Simulation summary

| Crystal | System | Functional | Remark | Segregation energy from a substitutional site in bulk W (negative if bound) (most stable site) [eV] |
|---|---|---|---|---|
| Si at the Σ9 (114)[1-10] symmetric tilt grain boundary in bcc W | one solute atom per 0.85 nm² | RPBE | the same calculation in r2SCAN missed its lab check | -1.53 |